Simulation summary

Zr3Ni [Pm-3n, No. 223] by GGA-PBEsol -> density of states within about 0.2 eV of the Fermi energy 1.315 states/eV per atom
Sc2Ta2BC2 [P1, No. 1] by r2SCAN+SOC -> density of states within about 0.4 eV of the Fermi energy 0.361 states/eV per atom